PBEsol+DMFT at 600 K with a fixed double counting, paramagnetic run on CsNiO2 (space group Cmce), double counting: fixed, bands: pbesol, kelvin: 600 finished: charge gap of the paramagnetic DMFT solution = 0.0 eV, largest PM-state long-lived site magnetic moment along one axis calculated with DMFT = 1.07 μ_B, largest equal-time local moment along one axis in DMFT = 1.63 μ_B
r2SCAN+DMFT at 600 K with a fixed double counting, paramagnetic run on Zr4Co2In4Sn (space group P2/m) finished: charge gap of the paramagnetic DMFT solution = 0.0 eV, DMFT mass enhancement = 1.13, linear specific-heat coefficient γ (DMFT, per f.u.) = 12.1 mJ/(mol K²), largest equal-time local moment along one axis in DMFT = 1.42 μ_B, largest PM-state long-lived site magnetic moment along one axis calculated with DMFT = 0.16 μ_B
r2SCAN+DMFT at 600 K with a fixed double counting, paramagnetic run on Ti2Co3RhIn2 (space group P42/mcm) finished: charge gap of the paramagnetic DMFT solution = 0.0 eV, largest equal-time local moment along one axis in DMFT = 1.55 μ_B, largest PM-state long-lived site magnetic moment along one axis calculated with DMFT = 0.51 μ_B
r2SCAN+DMFT at 600 K with J = 0.1 eV and a fixed double counting, paramagnetic run on Li6MnN4 (space group P-43m), j: 0.1, double counting: fixed, bands: r2scan, kelvin: 600 finished: charge gap of the paramagnetic DMFT solution = 0.0 eV, DMFT mass enhancement = 1.45, linear specific-heat coefficient γ (DMFT, per f.u.) = 28.1 mJ/(mol K²), largest PM-state long-lived site magnetic moment along one axis calculated with DMFT = 0.45 μ_B, largest equal-time local moment along one axis in DMFT = 1.67 μ_B